Calculations on MnBeO₂ (I-42d, no. 122) with DFT (r2SCAN) yield a density of 4.28 g/cm³, an energy above competing phases of 56 meV/atom and a cohesive energy of 5.56 eV/atom.
Calculations on CuS (R-3m, no. 166) with DFT (r2SCAN) yield a density of 4.72 g/cm³, a cohesive energy of 3.71 eV/atom and a states at Fermi level of 0.582 per eV per atom. In the lab, CuS (P63/mmc) shows a cohesive energy of 670.2 kJ/mol (298 K). In the lab, CuS (covellite, P63/mmc) shows a density of 4.682 g/cm³ (X-ray).
Calculations on BaSnB2Se6 (R-3) with r2SCAN+rVV10 yield a density of 4.50 g/cm³, an energy above competing phases of 140 meV/atom and a cohesive energy of 4.05 eV/atom.
Calculations on Be₃Sb₂ (Ia-3, no. 206) with DFT (r2SCAN) yield a density of 4.70 g/cm³, a cohesive energy of 3.03 eV/atom and a states at Fermi level of 0.012 per eV per atom.